According to scalar-relativistic r2SCAN, an isolated pair of neutral Be and Tl atoms (lowest electronic state found) has a highest occupied orbital energy (1 Å apart) of -5.34 eV, a highest occupied orbital energy (1.1 Å apart) of -5.29 eV, a highest occupied orbital energy (1.2 Å apart) of -5.22 eV, a highest occupied orbital energy (1.3 Å apart) of -5.13 eV, a highest occupied orbital energy (1.4 Å apart) of -5.03 eV and a highest occupied orbital energy (1.5 Å apart) of -4.91 eV.
At the scalar-relativistic r2SCAN level, the hydrogen–niobium neutral-atom pair in isolation (most stable electronic state found) shows a highest occupied orbital energy (0.6 Å apart) of -3.92 eV, a highest occupied orbital energy (0.7 Å apart) of -3.87 eV, a highest occupied orbital energy (0.8 Å apart) of -3.90 eV, a highest occupied orbital energy (0.9 Å apart) of -3.98 eV, a highest occupied orbital energy (1 Å apart) of -4.08 eV and a highest occupied orbital energy (1.1 Å apart) of -4.11 eV.
According to scalar-relativistic r2SCAN, an isolated pair of neutral Ni and Cd atoms (lowest electronic state found) has a highest occupied orbital energy (0.3 Å apart) of -5.68 eV, a highest occupied orbital energy (0.35 Å apart) of -4.80 eV, a highest occupied orbital energy (0.4 Å apart) of -6.01 eV, a highest occupied orbital energy (0.45 Å apart) of -6.12 eV, a highest occupied orbital energy (0.5 Å apart) of -5.25 eV and a highest occupied orbital energy (0.6 Å apart) of -5.03 eV.
According to scalar-relativistic r2SCAN, the lithium–oxygen neutral-atom pair in isolation (most stable electronic state found) has a highest occupied orbital energy (0.6 Å apart) of -3.68 eV, a highest occupied orbital energy (0.7 Å apart) of -3.72 eV, a highest occupied orbital energy (0.8 Å apart) of -4.37 eV, a highest occupied orbital energy (0.9 Å apart) of -5.77 eV, a highest occupied orbital energy (1 Å apart) of -7.05 eV and a highest occupied orbital energy (1.1 Å apart) of -6.58 eV.
According to scalar-relativistic r2SCAN, the fluorine–technetium neutral-atom pair in isolation (most stable electronic state found) has a highest occupied orbital energy (1.1 Å apart) of -4.25 eV, a highest occupied orbital energy (1.2 Å apart) of -4.40 eV, a highest occupied orbital energy (1.3 Å apart) of -3.77 eV, a highest occupied orbital energy (1.4 Å apart) of -3.68 eV, a highest occupied orbital energy (1.5 Å apart) of -3.61 eV and a highest occupied orbital energy (1.6 Å apart) of -3.61 eV.
At the scalar-relativistic r2SCAN level, an isolated pair of neutral Ca and Os atoms (lowest electronic state found) shows a highest occupied orbital energy (2.2 Å apart) of -2.90 eV.
According to scalar-relativistic r2SCAN, the argon–gallium neutral-atom pair in isolation (most stable electronic state found) has a highest occupied orbital energy (3 Å apart) of -3.08 eV and a highest occupied orbital energy (3.25 Å apart) of -3.12 eV.
At the scalar-relativistic r2SCAN level, the calcium–iridium neutral-atom pair in isolation (most stable electronic state found) shows a highest occupied orbital energy (1.3 Å apart) of -3.25 eV, a highest occupied orbital energy (1.4 Å apart) of -3.31 eV, a highest occupied orbital energy (1.5 Å apart) of -3.43 eV, a highest occupied orbital energy (1.6 Å apart) of -3.62 eV, a highest occupied orbital energy (1.8 Å apart) of -3.91 eV and a highest occupied orbital energy (2 Å apart) of -3.94 eV.